the aqueous cleavage of the Ge-Ge bond of Ge(GeH3)F2-GeH3 (a cluster model of germanium) by HF (3 further explicit waters, etchant at 1 mol/L, direct path with no adduct) was studied in LC-ωPBE-D3(BJ)/SMD//B3LYP-D4 (remark: this method missed its lab check), where its ΔG<sub>RC</sub> relative to isolated reactants (T = 25 °C) equals 30.8 kJ mol⁻¹, its ΔG of the intermediate vs. separated reactants (bond broken, new group bound to the center, 25 °C) equals 153.4 kJ mol⁻¹, its ΔG‡ of TS2 (2 H transfers) measured from the separated reactants at 25 °C equals 162.7 kJ mol⁻¹ and its Gibbs free energy of the product complex relative to the separated reactants at 25 °C equals 16.7 kJ mol⁻¹.
the oxidation of the Ge–Sn linkage in the GeSn model compound Ge(OH)<sub>3</sub>–SnH<sub>3</sub> with AcOOH in H2O (1 M etchant, +3 explicit H2O, multi-step oxidation) was studied in ωB97M-V/SMD//B3LYP-D4 (remark: this method missed its lab check), where its ΔG<sub>RC</sub> relative to isolated reactants (T = 25 °C) equals 20.4 kJ mol⁻¹, its Gibbs energy of the first transition state relative to the separated reactants (Sn-O forms and Ge-Sn breaks, 25 °C) equals 93.0 kJ/mol, its G(intermediate) − G(separated reactants) at 25 °C (bond cleaved, no new bond in its place) equals 64.2 kJ mol⁻¹, its Gibbs energy of the second transition state relative to the separated reactants (Ge-O forms, O-O breaks and H transfer, 25 °C) equals 98.1 kJ/mol and its Gibbs free energy of the product complex relative to the separated reactants at 25 °C equals -348.4 kJ mol⁻¹.
Within LC-ωPBE-D3(BJ)/SMD//B3LYP-D4, the aqueous cleavage of the Si-Cl bond of SiH3-Cl by HF (3 further explicit waters, etchant at 1 mol/L, associative path) (remark: this method missed its lab check) is found to have a ΔG<sub>RC</sub> relative to isolated reactants (T = 25 °C) of 24.9 kJ mol⁻¹, a Gibbs activation energy ΔG‡ of TS1 measured from the separate reactants (2 H transfers with formation of the Si-F bond, 25 °C) of 28.1 kJ mol⁻¹, a ΔG of the adduct intermediate with respect to the separate reactants at 25 °C of 16.1 kJ mol⁻¹ and a Gibbs free energy of the product complex relative to the separated reactants at 25 °C of -4.1 kJ mol⁻¹.
Si(NH<sub>2</sub>)<sub>3</sub>–N(CH<sub>3</sub>)<sub>2</sub> + H<sub>3</sub>O⁺(aq) (Si–N acid hydrolysis, SiCN cluster model) (3 additional explicit H₂O, etchant at 1 mol L⁻¹, associative reaction path) was studied in ωB97M-V/C-PCM//B3LYP-D4 (remark: this method missed its lab check), where its ΔG<sub>RC</sub> relative to isolated reactants (T = 25 °C) equals -47.8 kJ mol⁻¹, its ΔG of TS1 for Si-O bond formation at 25 °C with respect to the separate reactants equals -10.1 kJ mol⁻¹, its relative Gibbs energy of intermediate 1 (adduct, 25 °C, separated reactants = 0) equals -18.5 kJ mol⁻¹, its ΔG‡ of TS2 (3 H transfers) measured from the separated reactants at 25 °C equals -5.3 kJ mol⁻¹, its ΔG of the second intermediate vs. separated reactants (adduct, 25 °C) equals -96.5 kJ mol⁻¹ and its Gibbs free energy of TS3 (Si-N bond cleavage and H transfer) relative to the separated reactants at 25 °C equals -62.9 kJ mol⁻¹.
Within r2SCAN-D4/SMD//B3LYP-D4, the aqueous oxidation of the Si-Si bond of SiF-Si across the dimer of a nine-atom cage cut from Si(100) and capped with H (a cluster model of silicon) by peracetic acid (1 M etchant, +3 explicit H2O, multi-step oxidation) (remark: this method missed its lab check) is found to have a ΔG<sub>RC</sub> relative to isolated reactants (T = 25 °C) of 22.3 kJ mol⁻¹, a free energy of TS1 (Si–O formation with H transfer) relative to the isolated reactants at 25 °C of 55.0 kJ mol⁻¹, a ΔG of the adduct intermediate with respect to the separate reactants at 25 °C of 57.7 kJ mol⁻¹, a Gibbs free energy of TS2 (Si–O bond formation, Si–Si and O–O bond cleavage, 2 H transfers) relative to the separated reactants at 25 °C of 41.5 kJ mol⁻¹ and a Gibbs free energy of the product complex relative to the separated reactants at 25 °C of -476.2 kJ mol⁻¹.
the aqueous cleavage of the Si-O bond of Si(OH)2-O in the ring Si(OH)2O(Si(OH)2O)3 (a cluster model of SiO2) by HF with H3O⁺ (3 more waters included explicitly, 1 mol dm⁻³ etchant with its components already associated, proceeds associatively) was studied in LC-ωPBE-D3(BJ)/SMD//B3LYP-D4 (remark: this method missed its lab check), where its ΔG<sub>RC</sub> relative to isolated reactants (T = 25 °C) equals 11.8 kJ mol⁻¹, its free energy of TS1 (Si–F formation with H transfer) relative to the isolated reactants at 25 °C equals 48.2 kJ mol⁻¹, its relative Gibbs energy of intermediate 1 (adduct, 25 °C, separated reactants = 0) equals 27.1 kJ mol⁻¹, its ΔG of the second intermediate vs. separated reactants (adduct, 25 °C) equals 32.0 kJ mol⁻¹, its Gibbs free energy of TS3 (H transfer) relative to the separated reactants at 25 °C equals 48.3 kJ mol⁻¹ and its relative free energy ΔG of the adduct INT3 at 25 °C with the separated reactants as reference equals 39.5 kJ mol⁻¹.
the aqueous cleavage of the Ge-F bond of [GeF5-F]²⁻ by OH⁻ (3 extra explicit H2O, [etchant] = 1 M, dissociative mechanism) was studied in LC-ωPBE-D3(BJ)/SMD//B3LYP-D4 (remark: this method missed its lab check; continuum solvation is poor at so high a charge), where its ΔG<sub>RC</sub> relative to isolated reactants (T = 25 °C) equals 38.2 kJ mol⁻¹, its G(intermediate) − G(separated reactants) at 25 °C (bond cleaved, no new bond in its place) equals 137.4 kJ mol⁻¹ and its Gibbs free energy of the product complex relative to the separated reactants at 25 °C equals 2.6 kJ mol⁻¹.
the hydrolytic cleavage of Si(CH<sub>3</sub>)(OH)<sub>2</sub>-OSi(OH)<sub>3</sub> (model cluster for low-k SiOCH) at its Si–O bond with the aid of H<sub>3</sub>PO<sub>4</sub> in aqueous medium (3 extra explicit H2O, [etchant] = 1 M, direct route, no adduct) was studied in PBE0-D3(BJ)/SMD//B3LYP-D4 (remark: this method missed its lab check), where its ΔG<sub>RC</sub> relative to isolated reactants (T = 25 °C) equals 3.2 kJ mol⁻¹, its ΔG‡ relative to separated reactants (Si-O forming, Si-O breaking, 2 H transfers, 25 °C) equals 80.5 kJ mol⁻¹ and its Gibbs free energy of the product complex relative to the separated reactants at 25 °C equals 10.1 kJ mol⁻¹.